First-principles data

| Compound | System | Theory | Remark | Cation interlayer distance d_1,2, counted from the surface and averaged over the two sides of the slab [Å] | Cation interlayer distance d_2,3, counted from the surface and averaged over the two sides of the slab [Å] | Cation interlayer distance d_3,4, counted from the surface and averaged over the two sides of the slab [Å] | Cation interlayer distance d_4,5, counted from the surface and averaged over the two sides of the slab [Å] |
|---|---|---|---|---|---|---|---|
| substrate-free HfO$_2$ film with a thickness of 8 cation layers, cut parallel to the (110) plane of the polar Pca21 crystal | polar along c, each face carrying 3 NH in place of 3 O per 36 Å² | r2SCAN+rVV10 | not checked against measurements | 1.550 | 2.018 | 1.613 | 2.018 |